First-principles data

| Formula | Symmetry | Case | Functional | Remark | Cleavage energy [J/m²] |
|---|---|---|---|---|---|
| CdP2SnS6 | R-3 | two-dimensional structure, layer number N = 1 | PBE+D2 | doubtful: it includes the strain energy of another functional's geometry | 0.16 |
| SnSSe | Pm | two-dimensional structure, layer number N = 1 | r²SCAN+D3(BJ) | - | 0.28 |